Simulation summary

| Compound | Space group | Method | Result | lab value |
|---|---|---|---|---|
| IrSnTa6 | Pm-3 | r2SCAN meta-GGA | volume-normalised absorption cross-section of a small spherical particle in water over 400–700 nm 11 μm²/μm³; volume-normalised absorption cross-section of a small spherical particle in water over 700–1350 nm 3.0 μm²/μm³ | - |
| Zr4AuGaC2 | P-6m2 | r2SCAN meta-GGA | volume-normalised absorption cross-section of a small spherical particle in water over 400–700 nm 15 μm²/μm³; volume-normalised absorption cross-section of a small spherical particle in water over 700–1350 nm 6.8 μm²/μm³ | - |
| alpha-OSn | P4/nmm | r²SCAN+rVV10 | L* (CIELAB colour) 62; CIELAB a* -2; CIELAB b* -6; C* 6 | - |
| Pd5Sc4Sr | P4/mmm | r2SCAN meta-GGA | electronic DOS at the Fermi energy 0.54 per eV per atom | - |
| Ca5Mg19Si12 | P-62m | r2SCAN meta-GGA | ⟨V_Bader⟩(Ca) 15.8 Å³; ⟨V_Bader⟩(Mg) 7.0 Å³; ⟨V_Bader⟩(Si) 46.3 Å³ | - |
| GeOSe | C2 | r²SCAN+rVV10 | C44 3.0 GPa; C55 23.5 GPa; C66 26.8 GPa; C15 -5.2 GPa; C25 3.2 GPa; C35 -2.0 GPa | - |
| Cm2PN4 | Pnma | r2SCAN meta-GGA | Cm 6d orbital occupancy per atom 1.4; band center ε_6d − EF of occupied Cm states -3.31 eV; Cm 5f orbital occupancy per atom 7.1; band center ε_5f − EF of occupied Cm states -2.22 eV; phosphorus 3p occupation number per atom 1.1; occupied P 3p band center relative to the Fermi level -5.29 eV | - |
| Ce3Tl | Pm-3m | r2SCAN meta-GGA | imaginary dielectric function ε2 (interband only) at 3 eV 12; imaginary dielectric function ε2 (interband only) at 5 eV 7.2 | - |
| Pd6CuSn2 | P42/mnm | r2SCAN meta-GGA | electronic DOS at the Fermi energy 0.39 per eV per atom | - |
| Li2CaGeBr6 | C2/c | r²SCAN+rVV10 | germanium 4s occupation number per atom 1.9; occupied Ge 4s band centre relative to the VBM -5.82 eV; germanium 4p occupation number per atom 1.6; bromine 4p occupation number per atom 5.6; occupied Br 4p band centre relative to the VBM -1.99 eV | - |
| AgBr3Rb4 | Cmmm | r²SCAN+rVV10 | ⟨V_Bader⟩(Rb) 30.5 Å³; ⟨V_Bader⟩(Ag) 55.1 Å³; ⟨V_Bader⟩(Br) 49.9 Å³ | - |
| O2Si | I-43m | HSE06 hybrid DFT | calculated Eg 7.49 eV | O2Si (amorphous, fused silica): band gap 9.0 eV (298 K) |